First-principles data

At the Stillinger-Weber (force field) level, Zn6SSeTe4 (space group P3m1) shows a bulk modulus B0 of 75 GPa.
At the PET-OMat-S (machine-learned potential) level, AuGaHf (space group F-43m) shows a bulk modulus B0 of 124 GPa.
At the DFT-PBEsol level, AgSbS (space group Pmn21) shows a bulk modulus B0 of 66 GPa.
At the DFT-PBEsol level, BeHPSr (space group P3m1) shows a bulk modulus B0 of 70 GPa.
At the DFT-PBEsol level, LaO6Sr2Ta (space group C2/m) shows a bulk modulus B0 of 134 GPa.
At the DFT-PBEsol level, As4CuTa2 (space group P-4m2) shows a bulk modulus B0 of 132 GPa.
At the DFT-PBEsol level, CdKLiO2 (space group P3m1) shows a bulk modulus B0 of 63 GPa.
At the DFT-PBEsol level, InPd2Ta (space group P4/mmm) shows a bulk modulus B0 of 171 GPa.
According to DFT-PBEsol, PSc2Sn (space group R-3m) has a bulk modulus B0 of 81 GPa.
According to PET-OMAD-S (machine-learned potential), CoPt3Si8 (space group Pm-3m) has a bulk modulus B0 of 160 GPa.
According to HSE12s, Ca2GaSr (space group P4/mmm) has a bulk modulus B0 of 21 GPa.
At the DFT-HSE06 level, Mg2NOSc6 (space group Fm-3m) shows a bulk modulus B0 of 94 GPa.
According to PET-OMat-S (machine-learned potential), Ga2HfPt4Y (space group P-6m2) has a bulk modulus B0 of 147 GPa.
According to PET-MAD-S 1.6 (machine-learned potential), ClFH4Rb2Zn2 (space group I4/mmm) has a bulk modulus B0 of 46 GPa.
According to MACE-MPA-0 (machine-learned potential), Mg4O5Zn (space group R-3m) has a bulk modulus B0 of 153 GPa.
According to DFT-PBEsol, As2B2GaSb (space group Imm2) has a bulk modulus B0 of 81 GPa.
According to MACE-MPA-0 (machine-learned potential), FeMn2V3 (space group P4/mmm) has a bulk modulus B0 of 227 GPa.
When SiO2 (amorphous, fused silica) is measured, the bulk modulus is 36.6 GPa. At the PET-OMAD-S (machine-learned potential) level, SiO2 (space group I41/amd) shows a bulk modulus B0 of 230 GPa.
According to Stillinger-Weber (force field), CdHg2Te4Zn (space group Cm) has a bulk modulus B0 of 45 GPa.
At the rVV10 level, CdPbSe2 (space group R3m) shows a bulk modulus B0 of 36 GPa.
According to PET-MAD-S 1.6 (machine-learned potential), copper(I) tetrathiophosphate (space group P-43m) has a bulk modulus B0 of 83 GPa.
According to PET-OMat-S (machine-learned potential), Nb4Si4TaTi (space group P4/m) has a bulk modulus B0 of 185 GPa.
At the DFT-PBEsol level, AgCu4Ti (space group F-43m) shows a bulk modulus B0 of 158 GPa.
At the SevenNet-0 (machine-learned potential) level, CNbTa (space group P31m) shows a bulk modulus B0 of 275 GPa.
According to DFT-PBEsol, STe3Zn4 (space group P3m1) has a bulk modulus B0 of 54 GPa.
According to DFT-PBEsol, gallium(III) phosphate (space group I-4) has a bulk modulus B0 of 24 GPa.
At the DFT-r2SCAN level, BaGe6Pd2Sr (space group Amm2) shows a bulk modulus B0 of 77 GPa.
At the MACE-MPA-0 (machine-learned potential) level, Ag4SSe (space group P4mm) shows a bulk modulus B0 of 20 GPa.
According to HISS, AgAu2Zn (space group P4/mmm) has a bulk modulus B0 of 121 GPa.
According to DFT-PBEsol, AsIn6P3Sb2 (space group P3m1) has a bulk modulus B0 of 54 GPa.
At the DFT-HSE06 level, Al3CoRu2 (space group P4/mmm) shows a bulk modulus B0 of 214 GPa.
At the SevenNet-l3i5 (machine-learned potential) level, Au4Cu3 (space group I4/mmm) shows a bulk modulus B0 of 131 GPa.